Computed values

At the DFT-r2SCAN level, Co$_8$B$_3$C (C2/m) (remark: doubtful: the cell's symmetry or starting geometry may have kept it from a lower structure) shows a formation energy from the elements of 0.14 eV per atom.

At the DFT-PBEsol level, a Sc-for-In substitution in tetragonal silver indium sulfide (1/8 substitution) shows a unit-cell edge length a of 5.791 Å, a c-axis lattice parameter of 11.34 Å, an average distance from the dopant site to its 4 nearest neighbors of 2.444 Å and a change in cell volume per atom of -0.358 %.

According to DFT (LDA), a neutral Ca vacancy defect (8-fold site) in Ca$_3$IrSn$_3$ (P$\bar{1}$) (28-atom supercell, referenced to the pure elements) (remark: doubtful: it includes the strain energy of another functional's geometry) has a defect formation energy of 3.28 eV.

According to DFT-r2SCAN, the (001) surface of CoNi2Al2 (I4/mmm) (21.5 Å film) has a theoretical band gap E$_g$ of 0.00 eV.

According to DFT-HSE06, a neutral Mn vacancy defect in Ba$_3$Mn$_2$WO$_9$ (P$\bar{3}$m1) (30-atom host supercell) (remark: doubtful) has a theoretical widest gap in the density of states around E$_F$ of 0.897 eV.

At the DFT-r2SCAN level, Hf$_2$Nb$_2$TiC$_5$ (R3m) shows a density of states N(E) averaged over approximately E$_F$ ± 0.4 eV of 0.272 states/eV per atom.

According to DFT-PBEsol, Na$_2$Li$_2$NpO$_5$ (Cm) has a unit-cell edge length a of 10.06 Å, a b-axis lattice constant of 4.487 Å, a c-axis lattice parameter of 7.124 Å, a crystal density of 5.415 g/cm^3, a mean nearest-neighbour (NN) spacing of 2.069 Å and an angle β between the conventional lattice vectors a and c of 134.1 deg.

At the SevenNet-l3i5 (machine-learned potential) level, the (100) facet of InAl$_2$P$_2$As (I$\bar{4}$m2) (8.0 Å thick layer) shows a specific surface energy of 0.71 J/m².

According to SevenNet-l3i5 (machine-learned potential), Au$_3$Ag$_2$In (P$\bar{6}$m2) has a formation energy from the elements of 0.03 eV per atom.

At the MACE-MPA-0 (machine-learned potential) level, Hf substituting for Zr (next to 2 In and 10 Zr) in Zr5In (P-62m) (1 in 30) shows a substitution energy of 0.05 eV.

According to PET-OMat-S (machine-learned potential), RhCoP (P4/nmm) has an elastic stiffness constant C$_{44}$ of 76.94 GPa, a VRH Poisson's ratio of 0.318, an isotropic aggregate V$_P$ of 6.260 km/s, a speed of sound (shear waves, polycrystal) of 3.232 km/s and a Debye temperature Θ$_D$ from the average sound velocity of 470.0 K.

At the DFT-r2SCAN level, the (111) facet of VCr (Fd$\bar{3}$m) (6.6 Å thick layer) shows a specific surface energy of 3.53 J/m².